Simulation summary

crystal	space group	system	theory	remark	result
Ta2Si4CGe5	P3m1	-	revPBE	doubtful: it includes the strain energy of another functional's geometry	formation energy per atom 0.47 eV atom⁻¹
IrAg	P-6m2	-	DFT (PBE)	-	ρ 15.64 g/cm³; average nearest-neighbor distance ⟨d$_{NN}$⟩ 2.752 Å; length of lattice vector a 2.752 Å; lattice constant c 4.857 Å; mean distance between the iridium site and the 12 closest atoms 2.827 Å
ordered Hf$_{0.2}$Ti$_{0.8}$Se$_{2}$	P-3m1	+1.5% uniaxial strain along [1-100]	PBE+D3(BJ)	-	length of lattice vector a 3.571 Å; lattice constant c 29.33 Å; ρ 6.000 g/cm³; average nearest-neighbor distance ⟨d$_{NN}$⟩ 2.568 Å; min. Se–1NN distance 2.550 Å; distance from Se to its farthest first-shell neighbor 2.643 Å
Sn$_{3}$MoSe$_{6}$Te$_{2}$	Pm	-	rev-vdW-DF2	-	electronic density of states near the Fermi level (within about 0.4 eV) 0.470 states/eV per atom
Ca$_{3}$Ag$_{3}$P$_{2}$As	P-6	-	DFT (PBE)	without LO-TO splitting	ω$_{max}$(Γ) 242 cm-1
calcite-type scandium borate	-	-	RPBE	-	calculated E$_{g}$ 4.13 eV
ordered Mg$_{0.5}$Zn$_{0.5}$O	P3m1	+1.2% uniaxial strain along [0001]	DFT-LDA	-	E$_{strain}$ 0.586 meV per atom; uniaxial normal stress (compression negative) 1.487 GPa
RuNiCuAl	P4mm	-	DFT (PBEsol)	-	formation energy per atom -0.08 eV atom⁻¹
La$_{2}$RuAlO$_{6}$	R-3	-1.5% uniaxial strain along [0001]	SevenNet-l3i5 (machine-learned potential)	-	volume per atom 11.9 Å^3/atom
AgCoO2	R-3m	+4.5% shear strain between [0001] and [11-20]	DFT (r2SCAN)	-	E$_{strain}$ 1.283 meV per atom; shear component of the stress tensor 0.845 GPa
ordered Cd$_{0.5}$Hg$_{0.5}$Se	P3m1	+1.2% uniaxial strain along [1-100]	DFT (PBE)	without LO-TO splitting	ω$_{max}$(Γ) 168 cm-1
HgCdSeTe	R3m	on the lattice of HgZnSeTe	hybrid DFT (HSE06)	-	calculated minimum direct band gap 0.561 eV
ordered Zr$_{0.25}$Ti$_{0.75}$Si	Pm	-2% biaxial strain in the (001) plane	DFT (PBE)	-	calculated E$_{g}$ 0.00 eV
Pt$_{2}$PbSi	Pmc2$_{1}$	-	DFT (r2SCAN)	-	electronic density of states near the Fermi level (within about 0.2 eV) 0.398 states/eV per atom
NaLi$_{2}$H$_{3}$	P-3m1	-1% uniaxial strain along [11-20]	hybrid DFT (HSE06)	-	calculated E$_{g}$ 4.81 eV
CrNbN$_{2}$	Imma	-	hybrid DFT (HSE06)	-	largest local magnetic moment (spin contribution) 2.504 Bohr magnetons